ZrSb (P6<sub>3</sub>/mmc, #194) was studied in DFT (r2SCAN), where its formation enthalpy equals -0.8 eV atom⁻¹.
P6<sub>3</sub>/mmc BN(0001)/Fm-3m ZrO<sub>2</sub>(111) was studied in r2SCAN+rVV10 with HSE06 band edges, where its E<sub>v</sub>(BN) - E<sub>v</sub>(ZrO<sub>2</sub>) equals 2.03 eV and its E<sub>c</sub>(BN) - E<sub>c</sub>(ZrO<sub>2</sub>) equals 2.55 eV.